First-principles data

Q: What does r²SCAN give for tetragonal BaYNiO4 (No. 107)?
A: The paramagnetic Curie temperature θ_p is 694 K.

Q: What does r²SCAN give for orthorhombic Mg6Ni2Rh (No. 71)?
A: The average volume per atom is 16.9 A^3/atom.

Task: estimate the r2SCAN+SOC result for AsSe2 (C2/m).
Answer: E_g (r2SCAN+SOC) 0.74 eV

Q: What does r²SCAN give for inverse spinel nickel indium sulfide (No. 74)?
A: The E(VB) − E(VB−1) in the spin channel of the valence-band maximum is 0.00 eV.

Task: estimate the r2SCAN+rVV10 result for NaCdInBr4 (P21/m).
Answer: electric field gradient V_zz at Na -0.52 ×10²¹ V/m², Na quadrupolar asymmetry parameter η_Q 0.33, Na quadrupolar coupling magnitude 1.31 MHz, highest Na NQR frequency 0.669 MHz, electric field gradient V_zz at Cd -3.45 ×10²¹ V/m² and Cd quadrupolar asymmetry parameter η_Q 0.99

Q: What does r2SCAN+U give for rhombohedral KU(PO4)2 (No. 148)?
A: The energy above the convex hull is 10 meV/atom and the ρ is 4.23 g/cm³.

Q: What does r²SCAN give for cubic Co6Sn2B (No. 225)?
A: The absolute value of the spin moment μ_S at the Co site (SOC included) is 1.03 Bohr magnetons.

Task: estimate the r²SCAN result for La2Zn6In (P-3m1) (remark: metallic, and in good metals electrons carry most of the heat).
Answer: bulk-to-shear modulus ratio 3.19, longitudinal sound velocity 3.67 km/s, transverse acoustic velocity 1.73 km/s, v_m 1.94 km/s, Θ_D 212 K and theoretical minimum κ_L 0.53 W/mK

Q: What does r²SCAN give for Ni8Rh6Pt (P-1)?
A: The average volume per atom is 12.4 A^3/atom.

Q: What does r²SCAN give for LaRh4Sn6 (I-42m)?
A: The ε_2 at 3 eV excluding the intraband (Drude) term is 17 and the ε_2 at 5 eV excluding the intraband (Drude) term is 10.

Task: estimate the r2SCAN+rVV10 result for Ac2NI2Cl (Ibam).
Answer: actinium 6d occupation number per atom 1.5, centre of gravity of the occupied Ac 6d states with respect to the top of the valence band -2.31 eV, actinium 5f occupation number per atom 0.5, centre of gravity of the occupied Ac 5f states with respect to the top of the valence band -2.05 eV, nitrogen 2p occupation number per atom 3.8 and centre of gravity of the occupied N 2p states with respect to the top of the valence band -0.53 eV

Task: estimate the r2SCAN+U result for trigonal Rb3Pb2MnF9 (No. 164).
Answer: net magnetization 0.33 μB per atom

Q: What does r²SCAN give for hexagonal SrCu2Ge (No. 194)?
A: The average Bader volume of Sr is 20.7 Å³, the average Bader volume of Cu is 17.9 Å³ and the average Bader volume of Ge is 24.7 Å³.

Q: What does r²SCAN give for orthorhombic SrFe4Sn6 (No. 42)?
A: The shear modulus is 33.8 GPa, the tensile modulus is 86.8 GPa, the Poisson's ratio ν is 0.28, the ρ is 7.20 g/cm³, the bulk modulus is 66.2 GPa and the universal elastic anisotropy (A_U) is 0.33.

Task: estimate the r²SCAN result for orthorhombic ZrIrGe (No. 62).
Answer: average Zr Bader charge 1.67 e, average Ir Bader charge -1.36 e and average Ge Bader charge -0.31 e

Q: What does r²SCAN give for monoclinic Ru4Rh2Pt3 (No. 12)?
A: The ruthenium 4d occupation number per atom is 7.1, the normalized first moment of the occupied Ru 4d projected density of states about E_F is -3.17 eV, the rhodium 4d occupation number per atom is 8.1, the normalized first moment of the occupied Rh 4d projected density of states about E_F is -3.19 eV, the platinum 5d occupation number per atom is 8.8 and the normalized first moment of the occupied Pt 5d projected density of states about E_F is -4.00 eV.